TM run on tetragonal V₂YLaO₈ [I4̄m2], at 3 GPa finished: calculated E_g = 3.04 eV
HSE06 run on tetragonal PbAg₂BeSe₄ [I4̄] finished: calculated E_g = 0.73 eV
r²SCAN run on PtCu2 [P-3m1] finished: calculated E_g = 0.00 eV
r²SCAN run on hexagonal GaNi₃La₂ [P6̄m2] finished: calculated E_g = 0.00 eV